DFT results

At the PBEsol ΔSCF on r²SCAN+rVV10 geometries level, a surface Al atom (bonded to 3 O and F, and to Cl of the adsorbate; 1.4 Å below the adsorbate-free surface's top heavy atom) beside intact adsorbed BCl3 on non-crystalline Al$_{2}$O$_{3}$ carrying 7.2 fluorine atoms per nm² of surface (adsorption density 0.90 nm⁻²) (remark: its lab check passed, but had no case like this; one small patch, and a learned potential made the glass; the surface is metastable, as it has a lower form; partly dissociated, with a bond stretched by over 18%; its calibration, in a metal, may not carry over; at best metastable, as a reacted form is lower; a bond of the surface opens) shows an Al 2p3/2 core ionization energy (relative to the vacuum level of the surface with no adsorbate, calibrated using one experimental peak) of 81.32 eV.